DFT results

Task: estimate the ωB97X-D3(BJ) result for gaseous C2Cl4⁻ (doublet, anion of: tetrachloroethylene).
Answer: minimum bond length d$_{min}$(C–Cl) 1.708 Å, largest carbon–chlorine bond length 2.370 Å and internuclear separation R(C–C) 1.317 Å